DFT results

With r2SCAN ΔSCF on r2SCAN+rVV10 geometries, we obtain for a surface Al atom (bonded to F, H and 4 O; 1.8 Å below the adsorbate-free surface's top heavy atom) beside intact adsorbed SiHMe3 on non-crystalline Al₂O₃ carrying 7.2 fluorine atoms per nm² of surface (0.90 nm⁻² coverage) (remark: its lab check passed, but had no case like this; one small patch, and a learned potential made the glass; the surface is metastable, as it has a lower form; its calibration, in a metal, may not carry over) an Al 2p3/2 BE (vs. E_vac of the adsorbate-free surface, one-point calibration to experiment) of 81.67 eV.
Calculations on an Al atom (in C3H10AlN2O; bonded to O and N, and to 3 N of the surface) of the adsorbed product of the step N-AlMe(OiPr)* + N2H4 → N-Al(OiPr)(NHNH2)* + CH4 (earlier: AlMe2(OiPr) monomer binds at N-H and loses Me as CH4) on AlN (101̄0) face with all top aluminum sites singly occupied by NH₂ and all top nitrogen sites singly occupied by hydrogen (1.08 nm⁻² coverage) with r2SCAN ΔSCF on r2SCAN+rVV10 geometries (remark: its lab check passed, but had no case like this; its calibration, in a metal, may not carry over; the product may have lower forms) yield an Al 2p3/2 BE (vs. E_vac of the adsorbate-free surface, one-point calibration to experiment) of 77.67 eV.
Calculations on a surface Al atom (bonded to 9 Al, and to Ga of the adsorbate; 0.1 Å above the adsorbate-free surface's top heavy atom; one of 3 alike) beside reacted GaEt3 (split into C4H10Ga (on Al) and C2H5 (on Al)) on bare Al(111) surface (0.91 nm⁻² coverage) with r2SCAN ΔSCF on r2SCAN+rVV10 geometries (remark: its lab check passed, but had no case like this; other products may be lower) yield an Al 2p3/2 binding energy (referenced to the Fermi level, calibrated to one measured line) of 72.57 eV, an Al 2p3/2 chemical shift referenced to the substrate's own Al 2p3/2 line of -0.08 eV, an initial-state component of the Al 2p3/2 binding energy shift with respect to the substrate line of -0.03 eV and a final-state relaxation term in BE(Al 2p3/2) − BE(substrate Al 2p3/2) of -0.05 eV.